DFT results

According to DFT-r2SCAN, a Ti₅Ru₆Al(001) slab (Immm) (d_slab = 19.3 Å) has a vacuum work function of 4.61 eV.

At the DFT-HSE06 level, a C14 Laves phase Mg₂Eu(101̄0) slab (d_slab = 16.2 Å) shows a vacuum work function of 2.89 eV.